Calculated properties

Crystal, Symmetry, Functional, Result
WMoCr, P3m1, r2SCAN, electronic DOS at the Fermi energy 0.45 per eV per atom
ErTbK2Se4, "P2/m, #10", r2SCAN+rVV10, density of states effective mass for electrons 1.1 m₀; Nc at 300 K 3e+19 per cm³; spacing of the two lowest CBs 0.01 eV; valence-band hole effective mass 0.69 m₀; DOS effective mass m*_DOS (holes) 1.3 m₀; VB effective density of states at 300 K 3.8e+19 per cm³
Pd2Sr3P3, "Cmcm, #63", r2SCAN, unscreened intraband plasma energy 2.45 eV; lowest bare plasma energy over all polarisations 1.07 eV; lowest plasmon energy 14.19 eV; solar energy absorption of an opaque layer 64 %; daylight transmission at 10 nm thickness 43 %; spectral width of the hyperbolic regime 0.67 eV
Ga2ZnPdSr2, "Ibam, #72", r2SCAN, Bader volume averaged over Sr sites 22.4 Å³; Bader volume averaged over Pd sites 22.7 Å³; Bader volume averaged over Zn sites 18.9 Å³; Bader volume averaged over Ga sites 30.1 Å³
AuLa4O7, "C2/m, #12", r2SCAN, La 5d PDOS at EF (states/eV/La atom) 0.003; La 4f PDOS at EF (states/eV/La atom) 0.002; Au 5d PDOS at EF (states/eV/Au atom) 0.19; O 2p PDOS at EF (states/eV/O atom) 0.029
PdRh3B2, "Pm, #6", r2SCAN, shear modulus G 52.6 GPa; modulus of elasticity in tension 147 GPa; ν 0.40; mass per unit volume 9.99 g/cm^3; modulus of hydrostatic compression 232 GPa; universal anisotropy factor AU 2.0
Ni6GeS2, "I4mm, #107", HSE06, largest magnitude of the magnetisation integrated over one Ni-centred atomic sphere 1.01 Bohr magnetons; largest magnitude of the magnetisation integrated over one S-centred atomic sphere 0.14 Bohr magnetons
GaPd3As, "Pmc21, #26", r2SCAN, electronic DOS at the Fermi energy 0.37 per eV per atom